Simulation summary

We ran r2SCAN on TaV₂N (C2/m) and found that its D(E_F) with spin-orbit interaction is 0.51 per eV per atom and its SOC-corrected cohesive energy is 6.23 eV atom⁻¹.
When La₄SiBi₂ (I4̄2d) is calculated with r2SCAN+rVV10, the D(E_F) with spin-orbit interaction is 0.67 per eV per atom.